- high-pressure δ-divanadium pentoxide: HSE06 computed E_gap 2.6 eV; vs measured: V2O5 (Pmmn): band gap 2.17 eV
- CoGe2 [Cmce]: PET-OMat-S (machine-learned potential) lowest zone-center optical phonon frequency (negative if imaginary) 106.7 cm⁻¹